Task: estimate the DD-PBE0 on HSE06 geometries result for the H_i–N_B pair in h-boron nitride (space group #194) (at the measured lattice, charge 0, spin 1/2, about Cs symmetry, nucleus: B with 3 N at 1.44 to 1.45 Å, 3.06 Å from the atom with the most spin, mean of 2 alike).
Answer: isotropic hyperfine parameter a for ¹¹B -0.09 MHz, dipolar hyperfine coupling T of ¹¹B (A∥ = a_iso + 2T) 0.73 MHz, ¹¹B quadrupolar coupling constant C_Q 3.74 MHz and atomic spin population (Voronoi partitioning) 0.000 electrons